{"formula": "Ta-Co compound Ta2Co", "sg": "#140", "xc": "r²SCAN", "imaginary part of the interband dielectric function at 3 eV": 20, "imaginary part of the interband dielectric function at 5 eV": 12}
{"formula": "Ba6Ag5Sn", "sg": "Immm", "xc": "r²SCAN", "imaginary part of the interband dielectric function at 3 eV": 9.0, "imaginary part of the interband dielectric function at 5 eV": 4.5}
{"formula": "Sr-Ca-Bi compound SrCaBi2", "sg": "#123", "xc": "r2SCAN+rVV10", "imaginary part of the interband dielectric function at 0.5 eV": 5.4, "imaginary part of the interband dielectric function at 0.75 eV": 1.6, "imaginary part of the interband dielectric function at 1 eV": 1.0, "imaginary part of the interband dielectric function at 1.25 eV": 0.94, "imaginary part of the interband dielectric function at 1.5 eV": 2.7, "imaginary part of the interband dielectric function at 2 eV": 4.0}
{"formula": "BiIn2SnSe4", "sg": "P2/m", "xc": "r2SCAN+rVV10", "imaginary part of the interband dielectric function at 3 eV": 15, "imaginary part of the interband dielectric function at 5 eV": 4.5}
{"formula": "Ta-Ir-Ga compound Ta3Ir4Ga", "sg": "#47", "xc": "r²SCAN", "imaginary part of the interband dielectric function at 0.5 eV": 62, "imaginary part of the interband dielectric function at 0.75 eV": 33, "imaginary part of the interband dielectric function at 1 eV": 20, "imaginary part of the interband dielectric function at 1.25 eV": 15, "imaginary part of the interband dielectric function at 1.5 eV": 13, "imaginary part of the interband dielectric function at 2 eV": 20}
{"formula": "Sc3Ir4Ga", "sg": "R-3m", "xc": "r²SCAN", "imaginary part of the interband dielectric function at 0.5 eV": 91, "imaginary part of the interband dielectric function at 0.75 eV": 92, "imaginary part of the interband dielectric function at 1 eV": 70, "imaginary part of the interband dielectric function at 1.25 eV": 54, "imaginary part of the interband dielectric function at 1.5 eV": 24, "imaginary part of the interband dielectric function at 2 eV": 17}
{"formula": "Sr2NiAgSn4", "sg": "Amm2", "xc": "r²SCAN", "imaginary part of the interband dielectric function at 3 eV": 14, "imaginary part of the interband dielectric function at 5 eV": 6.0}
{"formula": "Pd-Au compound Pd3Au8", "sg": "#12", "xc": "r²SCAN", "imaginary part of the interband dielectric function at 0.5 eV": 84, "imaginary part of the interband dielectric function at 0.75 eV": 27, "imaginary part of the interband dielectric function at 1 eV": 14, "imaginary part of the interband dielectric function at 1.25 eV": 17, "imaginary part of the interband dielectric function at 1.5 eV": 16, "imaginary part of the interband dielectric function at 2 eV": 14}
{"formula": "Pt-Bi compound PtBi3", "sg": "#204", "xc": "r2SCAN+rVV10", "imaginary part of the interband dielectric function at 0.5 eV": 70, "imaginary part of the interband dielectric function at 0.75 eV": 41, "imaginary part of the interband dielectric function at 1 eV": 30, "imaginary part of the interband dielectric function at 1.25 eV": 39, "imaginary part of the interband dielectric function at 1.5 eV": 37, "imaginary part of the interband dielectric function at 2 eV": 22}
{"formula": "Ag-In compound Ag5In6", "sg": "#12", "xc": "r²SCAN", "imaginary part of the interband dielectric function at 0.5 eV": 168, "imaginary part of the interband dielectric function at 0.75 eV": 100, "imaginary part of the interband dielectric function at 1 eV": 62, "imaginary part of the interband dielectric function at 1.25 eV": 38, "imaginary part of the interband dielectric function at 1.5 eV": 24, "imaginary part of the interband dielectric function at 2 eV": 12}
{"formula": "Sr-Ni-Rh compound SrNi2Rh3", "sg": "#191", "xc": "r²SCAN", "imaginary part of the interband dielectric function at 0.5 eV": 95, "imaginary part of the interband dielectric function at 0.75 eV": 66, "imaginary part of the interband dielectric function at 1 eV": 53, "imaginary part of the interband dielectric function at 1.25 eV": 45, "imaginary part of the interband dielectric function at 1.5 eV": 35, "imaginary part of the interband dielectric function at 2 eV": 24}
{"formula": "Sr-Ag-Au compound SrAg3Au9", "sg": "#12", "xc": "r²SCAN", "imaginary part of the interband dielectric function at 3 eV": 6.9, "imaginary part of the interband dielectric function at 5 eV": 4.9}